Simulation summary

crystal	symmetry	system	functional	remark	result
HfPd5Cu2	I4/mmm	(100) surface, 6.0 Å film	PET-OMat-S (machine-learned potential)	-	surface energy σ 1.7 J/m²
ZrInSeS	R3m, rhombohedral	-	DFT-LDA	-	electronic DOS in a window of about ±0.4 eV centered on the Fermi energy 0.425 states/eV per atom
MoPd₁₂	Im3̄, cubic	neutral palladium vacancy (V_Pd), simulation box of 26 atoms	hybrid DFT (HSE06)	-	electronic DOS in a window of about ±0.4 eV centered on the Fermi energy 0.701 states/eV per atom
K₄CdBr₆	R3̄c, rhombohedral	neutral cadmium vacancy (V_Cd), simulation box of 44 atoms	DFT (PBEsol)	-	net spin magnetization integrated over the cell 2 μ_B; highest spin magnetic moment among all atomic sites 0.174 μ_B
Ta2W3MoN6	Cm	-	hybrid DFT (HSE06)	-	electronic DOS in a window of about ±0.4 eV centered on the Fermi energy 0.384 states/eV per atom
(1 1 0)-oriented Ca₄PdAg surface	P4/mcc, tetragonal	10.4 Å thick film	HISS	-	electronic DOS in a window of about ±0.2 eV centered on the Fermi energy 0.519 states/eV per atom
(1 1 0)-oriented CsCl-type VTc surface	-	10.6 Å thick film	DFT (PBEsol)	-	surface energy σ 3.3 J/m²
Mg3Y4Bi	R-3m	(11-20) surface, 13.3 Å film	PET-OMAD-S (machine-learned potential)	-	surface energy σ 0.8 J/m²
V3C2	Cmcm	(010) surface, 18.6 Å film	DFT (r2SCAN)	-	surface energy σ 3.9 J/m²
Hf₄Zr₄C₄N	C2/m, monoclinic	-	BEEF-vdW	doubtful: it includes the strain energy of another functional's geometry	formation energy per atom -0.9 eV per atom
ZrMn₆AlIn₄Sn	P6̄m2, hexagonal	-	PET-OMat-S (machine-learned potential)	-	Debye temperature from elastic wave velocities 321.1 K
HfSnS₃Se	P1̄, triclinic	bromine substituting for selenium (Br_Se), 1 of 4 replaced	r2SCAN+D3(BJ)-ATM	-	calculated widest band gap in the vicinity of the Fermi level 1.095 eV; calculated HOMO-LUMO energy gap ΔEHL 0.000 eV
SrHOBr	C2/m, monoclinic	sulfur substituting for oxygen (S_O), 1 of 8 replaced	DFT (r2SCAN)	-	substitution energy 3.0 eV
(112̄0)-oriented Ti₄CP₂N surface	P3̄m1, trigonal	4.7 Å thick film	DFT (r2SCAN)	-	work function 4.1 eV
Cu3AsS4	P-43m	Sn substituting for Cu, 1 in 12	hybrid DFT (HSE06)	-	electronic DOS in a window of about ±0.4 eV centered on the Fermi energy 0.224 states/eV per atom
(1 1 0)-oriented MgRuRhSi surface	F4̄3m, cubic	10.5 Å thick film	r2SCAN+SOC	-	electronic DOS in a window of about ±0.2 eV centered on the Fermi energy 0.433 states/eV per atom
TiMnRuAl	F-43m	(110) surface, 4.2 Å film	DFT (PBEsol)	doubtful	net magnetization 0.7 μ_B/atom
ilmenite-type ZnGeO3	R-3	-	DFT (PBEsol)	-	directional harmonic mean hole mass ⟨1/mh*⟩⁻¹ 2.107 mₑ; Voigt–Reuss–Hill shear modulus 56.16 GPa; E_VRH 153.1 GPa; C11 356.4 GPa; C12 161.0 GPa; C13 101.6 GPa
TaPd2Cu	I4/mmm	-	DFT (PBEsol)	-	bulk modulus 226 GPa
(0 0 1)-oriented MgZrSb surface	I4/mmm, tetragonal	7.4 Å thick film	HSE12s+SOC	doubtful: it includes the strain energy of another functional's geometry	surface energy σ 0.6 J/m²
ZnSnGe₂O₇	C2, monoclinic	aluminum substituting for tin (Al_Sn), 1 of 4 replaced	r2SCAN+D3(BJ)-ATM	-	calculated widest band gap in the vicinity of the Fermi level 2.996 eV; calculated HOMO-LUMO energy gap ΔEHL 0.000 eV
AuAg₄Sn	-	thin (010)-oriented layer, around 9 Å in thickness, indices relative to the ordered structure's axes, outermost Sn exchanged for Ga	hybrid DFT (HSE06)	doubtful	electronic DOS in a window of about ±0.2 eV centered on the Fermi energy 0.319 states/eV per atom
HfV₃Bi₂	Cmcm, orthorhombic	-	PET-OMat-S (machine-learned potential)	doubtful: the cell and its end members may not have kept one structure	mixing enthalpy with respect to I4/mmm V₂Bi and I4/mmm Hf₂Bi -6.167 meV per atom
Fe₃As	Pm3̄n, cubic	aluminum substituting for arsenic (Al_As), 1 of 8 replaced	PBEsol+DMFT	-	highest long-lived on-site d-electron moment in the paramagnetic (PM) phase 1.591 μ_B; largest instantaneous d-shell moment m_inst 2.239 μ_B